| formula | case | method | remark | Arrhenius activation energy of the surface reaction starting from the adsorbed state at 250 °C [eV] | common logarithm of the forward reaction rate coefficient (per second, from the adsorbed state) at 250 °C | log10(k_−1/s⁻¹) for the reverse step at 250 °C | log10 of the reaction probability per impingement at T = 250 °C |
|---|---|---|---|---|---|---|---|
| amorphous SiO2 after drying, with exposed, strained Si and a free OH coverage of 1.4 per nm² | reaction O-H* + Hf(NMe2)4 → O-Hf(NMe2)3* + HNMe2 (Hf(NMe2)4 = tetrakis(dimethylamido)hafnium) at a full inhibitor layer of aniline (bound by aniline → C6H6N* + H*; 1.4 per nm²), in-plane cell area 1.45 nm², pressure of the gas 10 Pa | transition-state theory on rev-vdW-DF2//r2SCAN+rVV10 | not checked against measurements; from a constrained structure, not a true saddle; one patch of a glass that a learned potential made; the slab has a lower form; with estimated vibrations | 0.66 | 6.7 | 8.2 | -1.0 |